{"compound": "MnPt6In", "space_group": "P4/mmm", "method": "DFT-r2SCAN", "mean Bader charge (Mn) [e]": 1.13, "mean Bader charge (Pt) [e]": -0.38, "mean Bader charge (In) [e]": 1.14}
{"compound": "Sr6NbO8", "space_group": "Fm-3m", "method": "DFT-r2SCAN", "mean Bader basin volume (Sr) [Å³]": 17.4, "mean Bader basin volume (Nb) [Å³]": 10.8, "mean Bader basin volume (O) [Å³]": 17.3}
{"compound": "CrWO4", "space_group": "Cmmm", "method": "r2SCAN+U", "volume [Å³ per atom]": 10.7}
{"compound": "Pd5Cu2Ag5", "space_group": "C2/m", "method": "DFT-r2SCAN", "unscreened plasma energy of free electrons [eV]": 5.84, "least unscreened plasma energy over polarisations [eV]": 5.55, "plasmonic quality −ε1/ε2 at 633 nm": 0.42, "sunlight absorbed by an opaque piece [%]": 36, "daylight through a 10 nm film [%]": 30, "width of hyperbolic range [eV]": 0.00}